DFT results

When the (V(N) + O(N)) complex in β-Si3N4 (charge -1, spin 1/2, on the N site with 3 Si at a mean 1.73 Å and the N site with 3 Si at a mean 1.74 Å, about Cs symmetry, nucleus: N with 3 Si at 1.72 to 1.74 Å, 3.77 Å from the atom with the most spin, mean of 2 alike) is calculated with HSE, the isotropic ¹⁴N hyperfine coupling a is 2.14 MHz, the axial ¹⁴N hyperfine coupling b (A∥ = a + 2b) is 0.55 MHz, the quadrupole coupling eQVzz/h of ¹⁴N is -2.33 MHz, the field-gradient asymmetry η is 0.12, the net spin on the atom (in its Voronoi cell) is 0.016 electrons and the net s spin on the atom (in its PAW sphere) is 0.001 electrons.

When HfO2 (P21/c) (baddeleyite type, a < b < c, β = 100°, shear plane (110), shear direction [001], all other σ_ij = 0) is calculated with r²SCAN (remark: past the peak, where the crystal may have given way), the distance between the Hf-O neighbours that the load stretches most (at 14% shear strain) is 2.633 Å.